First-principles data

compound & symmetry & system & expt. & theory & remark & result \\
\hline
Al$_5$Pt$_{11}$ & P2/m & substitutional iridium impurity at the platinum site ($\mathrm{Ir_{Pt}}$) (site 1 of 7), 1-in-22 replacement & - & MS0 & - & density of electronic states g(E) within roughly 0.4 eV on either side of the Fermi level 0.341 states/eV per atom \\
Ba2SrLu4O9 & R32 & - & - & HSE & - & theoretical band-gap energy 4.72 eV \\
GaLaOSe$_2$ & Pca2$_1$ & neutral oxygen vacancy ($\mathrm{V_{O}}$), 40-atom cell, chemical potentials of the pure elements & - & HSE & doubtful: it includes the strain energy of another functional's geometry & formation energy E$_f$ 5.60 eV \\
(010)-oriented GeSiO$_4$ surface & Cmmm & slab thickness = 6.1 Å & - & HSE & - & theoretical minimum direct band gap 4.627 eV \\
Ti4In2C & I41/amd & (001) surface, 6.4 Å film & - & HSE & - & theoretical band-gap energy 0.00 eV \\
Mo$_8$Ti & I4/mmm & - & - & r²SCAN & - & enthalpy of formation -0.09 eV per atom \\
Ag$_3$RbBr$_6$ & P1 & - & - & r²SCAN & - & enthalpy of formation -0.80 eV per atom \\
RbKCuAs & P21/m & Ca substituting for Rb, 1 in 8 & - & HSE & - & theoretical widest band gap in the vicinity of the Fermi level 1.620 eV; theoretical energy of the lowest unoccupied state relative to the highest occupied state 0.000 eV \\
double perovskite WNiCa$_2$O$_6$ & - & - & - & GGA-PBEsol & - & enthalpy of formation -2.39 eV per atom \\
(10$\bar{1}$1)-oriented Sn$_4$AgPd$_2$ surface & R$\bar{3}$m & slab thickness = 3.7 Å & - & HSE & - & work function φ 4.30 eV \\
CuHf$_2$Ge & - & (010) slab, ~8 Å thick, indexed on the ordered crystal's axes, outermost Cu replaced by Au & - & r²SCAN & - & theoretical band-gap energy 0.00 eV \\
(110)-oriented InCuRhNb surface & F$\bar{4}$3m & slab thickness = 8.9 Å & - & vdW-DF3-opt2 & doubtful: it includes the strain energy of another functional's geometry & specific surface energy 1.84 J/m² \\
HfCr3Zn2N2 & Cm & - & - & r²SCAN & - & cell volume per atom 12.6 A^3/atom \\
Al$_9$PdAg$_5$Ca$_6$ & P1 & two widely spaced dopants & - & HSE & - & density of electronic states g(E) within roughly 0.4 eV on either side of the Fermi level 0.369 states/eV per atom \\
Sc3InGa4O12 & C2/m & - & - & MACE-MPA-0 (machine-learned potential) & - & cell volume per atom 11.5 A^3/atom \\
(001)-oriented ZrCu$_2$Na$_2$S$_4$ surface & C2/m & slab thickness = 19.5 Å & - & HSE12s & doubtful: the run may have ended in a false, metastable or unconverged electronic or spin state & theoretical minimum direct band gap 0.909 eV \\
ZnBeSi$_2$As$_4$ & C2 & - & - & r²SCAN & - & hole conductivity effective mass (directional harmonic mean) 0.235 m₀ \\
(111)-oriented Fe$_3$As surface & Pm$\bar{3}$m & slab thickness = 8.3 Å & - & MS-B86bl & doubtful: it includes the strain energy of another functional's geometry & specific surface energy 1.34 J/m² \\
In4SbTe3 & I4/mmm & (100) surface, 6.1 Å film & - & r2SCAN+SOC & - & work function φ 4.52 eV \\
Cd6ZnS4Se3 & R3m & As substituting for S (site 3 of 4), 1 in 12 & - & AM05 & doubtful: it includes the strain energy of another functional's geometry & substitution energy E$_{sub}$ 2.45 eV \\
Tl$_3$Sm & Pm$\bar{3}$m & - & formation enthalpy = -37.91 kcal/mol (AuCu3 type, 298 K, DTA) & GGA-PBEsol & - & enthalpy of formation -0.34 eV per atom \\
(001)-oriented SnTa surface & P2$_1$3 & slab thickness = 13.5 Å & - & GGA-PBEsol & - & density of electronic states g(E) within roughly 0.2 eV on either side of the Fermi level 0.497 states/eV per atom \\
In3Al3As4Sb2 & Cm & - & - & r²SCAN & - & theoretical widest band gap in the vicinity of the Fermi level 0.385 eV; theoretical energy of the lowest unoccupied state relative to the highest occupied state 0.385 eV \\
Ga$_4$PdRh$_2$Y & R$\bar{3}$m & - & - & PET-MAD-S 1.6 (machine-learned potential) & - & compression modulus 112 GPa \\
Pd$_4$Nb & I4/m & neutral palladium vacancy ($\mathrm{V_{Pd}}$), 40-atom supercell, Nb-rich conditions & - & rev-vdW-DF2 & doubtful: it includes the strain energy of another functional's geometry & formation energy E$_f$ 1.38 eV \\
CdI2-type VBr$_2$ & - & - & - & HSE06+D3 & not the ground state & net magnetic moment μ 1.00 μB/atom \\
Mo$_4$NbSSe$_9$ & - & neutral selenium vacancy ($\mathrm{V_{Se}}$) (site 2 of 5) in a sheet, 30-atom host supercell & - & r²SCAN & - & vertical distance between the top and bottom atoms 3.421 Å; average outward relaxation of the first-neighbor shell around the defect -0.019 Å; maximum host-atom displacement 0.095 Å \\
(10$\bar{1}$0)-oriented AlGa$_3$Ag surface & P6$_3$mc & slab thickness = 5.1 Å & - & r²SCAN & doubtful: it includes the strain energy of another functional's geometry & specific surface energy 0.57 J/m² \\
Zr3Au3Cu2 & P-62m & Nb substituting for Zr, 1 in 9 & - & rev-vdW-DF2 & doubtful: it includes the strain energy of another functional's geometry & substitution energy E$_{sub}$ 1.13 eV \\
Pt$_2$Rh$_4$Sc$_2$B & I4/mmm & - & - & TM & - & density of electronic states g(E) within roughly 0.4 eV on either side of the Fermi level 0.641 states/eV per atom \\
AgIrRu$_6$ & P4/mmm & neutral antisite ruthenium on the silver sublattice ($\mathrm{Ru_{Ag}}$), 32-atom host supercell & - & BLYP & - & density of electronic states g(E) within roughly 0.4 eV on either side of the Fermi level 1.155 states/eV per atom \\
Ni2Mo3O8 & P63mc & Bi substituting for Ni (6-fold site), 1 in 4 & - & GGA-PBEsol & doubtful: the cells may differ in a second way, such as a distortion that only some of them made, so their differences needn't come from the stated change & maximum atom-resolved spin moment 1.463 Bohr magnetons \\